Computed values

Q: What does r²SCAN+rVV10 give for the (01-12) facet of trigonal In₈Te (P-3m1)?
A: The surface energy is 0.48 J/m².

Task: estimate the PBEsol result for rhombohedral AlBe₃CuO₅ (R3m).
Answer: volume 8.0 Å³ per atom